Simulation summary

[r2SCAN] orthorhombic Co-Ga-Al compound CoGaAl2 [Cmcm, #63]: ΔE_f = -0.2 eV atom⁻¹
[optB86b-vdW] RuPoSe [Pca21]: ΔE_f = -0.2 eV atom⁻¹
[r2SCAN] Ba4HfTi3O12 [R3m]: ΔE_f = -3.5 eV atom⁻¹
[r2SCAN] monoclinic Hf3C2N [C2/m, #12]: ΔE_f = -1.4 eV atom⁻¹
[PBEsol] Ru2Ir [Cmcm]: ΔE_f = 0.0 eV atom⁻¹
[r2SCAN+U] orthorhombic lanthanum molybdenum oxide LaMoO3 [Pnma, #62]: ΔE_f = -3.0 eV atom⁻¹
[r2SCAN] monoclinic niobium tungsten rhenium sulfide NbWReS6 [P2_1/m, #11]: ΔE_f = -1.0 eV atom⁻¹
[r2SCAN+rVV10] cubic barium cadmium tantalum oxide Ba2CdTaO6 [Fm-3m, #225]: ΔE_f = -2.7 eV atom⁻¹
[r2SCAN+rVV10] tetragonal KNaCuAsS4 [I-4, #82]: ΔE_f = -0.8 eV atom⁻¹
[r2SCAN] PbSb2O6-type SrSb2O6 [P-31m, #162]: ΔE_f = -2.1 eV atom⁻¹
[optB86b-vdW] orthorhombic cesium copper magnesium telluride CsCuMgTe3 [Cmcm, #63]: ΔE_f = -0.6 eV atom⁻¹
[r2SCAN] orthorhombic silver copper tungsten telluride AgCuWTe4 [I222, #23]: ΔE_f = -0.1 eV atom⁻¹
[HSE06] spinel CdAl2S4 [Fd-3m, #227]: ΔE_f = -1.1 eV atom⁻¹
[r2SCAN] cubic ordered Hf0.25Zr0.75O2 [P-43m, #215]: ΔE_f = -3.7 eV atom⁻¹
[r2SCAN] tetragonal Li-Zn-Al compound Li4Zn3Al [P-4m2, #115]: ΔE_f = -0.2 eV atom⁻¹
[r2SCAN] Ba3LaV2Mo2O12 [Pn-3m]: ΔE_f = -2.9 eV atom⁻¹
[r2SCAN] ZnNi4O6 [Cmcm]: ΔE_f = -1.2 eV atom⁻¹
[r2SCAN] tetragonal Fe-Ni compound Fe4Ni5 [I4/mmm, #139]: ΔE_f = -0.1 eV atom⁻¹
[HSE06] tetragonal K2TaSbO6 [P4/mmm, #123]: ΔE_f = -2.1 eV atom⁻¹
[vdW-DF3-opt2] monoclinic zirconium molybdenum oxide ZrMo2O8 [C2/m, #12]: ΔE_f = -2.5 eV atom⁻¹
[r2SCAN+rVV10] orthorhombic ordered Ga0.2Al0.8P [Cmc2_1, #36]: ΔE_f = -0.7 eV atom⁻¹
[r2SCAN] monoclinic gadolinium aluminum niobium oxide GdAlNb2O6 [C2, #5]: ΔE_f = -3.1 eV atom⁻¹
[PBEsol] YTh3Si8 [P-4m2]: ΔE_f = -0.7 eV atom⁻¹
[r2SCAN] monoclinic strontium phosphide SrP3 [C2/m, #12]: ΔE_f = -0.8 eV atom⁻¹
[r2SCAN] monoclinic barium ruthenium oxide Ba7Ru2O12 [P2_1, #4]: ΔE_f = -2.4 eV atom⁻¹
[r2SCAN] monoclinic ordered Ca2Mg0.5Hg0.5As2 [P2_1, #4]: ΔE_f = -1.1 eV atom⁻¹
[r2SCAN] MgHf3N4 [Pm-3m]: ΔE_f = -1.9 eV atom⁻¹
[r2SCAN+U] tetragonal K4ZnMnV4O14 [P4_2/m, #84]: ΔE_f = -2.4 eV atom⁻¹
[r2SCAN+rVV10] CsCl-type YSb: ΔE_f = -1.0 eV atom⁻¹ [experimental value: YSb (NaCl type, Fm-3m): formation enthalpy -50 kcal/mol, or -1.08 eV/atom]
[r2SCAN] K2Rh2Zn4As5 [I4/mmm]: ΔE_f = -0.5 eV atom⁻¹
[PBEsol] trigonal nickel beryllium silicide Ni2BeSi2 [P-3m1, #164]: ΔE_f = -0.5 eV atom⁻¹
[r2SCAN] tetragonal cobalt osmium silicide Co2OsSi4 [I4_1/a, #88]: ΔE_f = -0.3 eV atom⁻¹